At the DFT-LDA level, Al4B4P5N3 (Imm2) (remark: doubtful: it includes the strain energy of another functional's geometry) shows a mixing energy relative to AlBN2 and AlBP2 in the Imm2 structure of 110.1 meV per atom.